First-principles data

Formula	System	Method	Outward dipole moment of the cell at the transition state relative to the unreacted surface [e Å]	Transition-state Hirshfeld charge of the reacting germanium atom [e]	Transition-state Hirshfeld charge of the reacting silicon atom [e]	Transition-state Hirshfeld charge of the reacting fluorine atom [e]	Transition-state Hirshfeld charge of the reacting hydrogen atom [e]	Outward dipole moment change Δμ per cell after the reaction step, relative to the surface before it, excluding any gas-phase product [e Å]
otherwise H-terminated Si(110)	reaction F* + H* → HF(g) (recombinative desorption) at two bonded surface atoms (Si-F and Ge-H), 1.25 nm² cell	r2SCAN+rVV10	0.08	-0.09	0.13	-0.09	0.10	0.04